4H-carborundum, W-for-C substitution ($\mathrm{W_{C}}$), 4H, W_C(h) in an off-center, vacancy–interstitial-complex-like geometry, charge +3, 1 unpaired electron / HSE06 (partly with r2SCAN force constants) + T-matrix (remark: not checked against measurements; the defect's scattering is probably a little low; a charged defect's resonance can depend on the cell's size; leaves out scattering by the defect's spin or reorientation; from a small supercell, whose images affect the defect strongly) / lowest resonance frequency of phonon scattering from scattering phase shifts, sharp and broad resonances alike 2.6 THz